First-principles data

Compound	Space group	Case	Theory	Remark	²⁹Si HFC Axx (principal value of smallest magnitude) [MHz]	²⁹Si hyperfine parameter A2 (principal values ordered by magnitude) [MHz]	Silicon-29 hyperfine interaction along the principal axis of strongest coupling [MHz]
diamond cubic Si	Fd-3m	B on Si's site next to interstitial C, charge 0, spin 1/2, about C2v symmetry, nucleus: Si with 4 Si at 2.34 to 2.36 Å, 3.37 Å from the atom with the most spin, mean of 4 alike	HSE06	the isotropic part lacks core polarization	-27.1	-27.9	-36.5
4H-SiC	-	P–vacancy defect pair (PC–VC), 4H polytype, charge +2, spin 1/2, on the quasi-cubic site of C and the quasi-cubic site of C, about C1 symmetry, nucleus: Si with 3 C at 1.83 to 1.87 Å, with the most spin	HSE06	the isotropic part lacks core polarization	-77.7	-79.6	-146
quartz (SiO2)	P3_221, #154	As–Ge defect pair (AsSi–GeSi), charge 0, spin 1/2, about C1 symmetry, nucleus: Si with 4 O at 1.61 to 1.62 Å, 3.18 Å from the atom with the most spin	HSE06	this charge is never the stable one; the isotropic part lacks core polarization	-18.9	-19.0	-23.1
HfSiO4	I4_1/amd, #141	N-on-O substitution (NO), charge +3, spin 1, about C1 symmetry, nucleus: Si with 4 O at 1.58 to 1.77 Å, 2.4 Å from the atom with the most spin	HSE06	this charge is never the stable one; a lower, rearranged state exists; the isotropic part lacks core polarization	-18.2	-18.5	-25.3
beta-Si3N4	-	B–P defect pair (BSi–PSi), charge +1, spin 1/2, about C1 symmetry, nucleus: Si with 4 N at 1.72 to 1.82 Å, 1.82 Å from the atom with the most spin	HSE06	the isotropic part lacks core polarization	26.2	26.5	27.2
Si2N2O	Cmc2_1, #36	O–vacancy defect pair (ON–VN), charge -1, spin 1/2, about C1 symmetry, nucleus: Si with 1 O at 1.70 Å, 1 N at 1.88 Å and 2 Si at 2.25 to 2.36 Å, with the most spin	HSE06	the isotropic part lacks core polarization	-432	-442	-511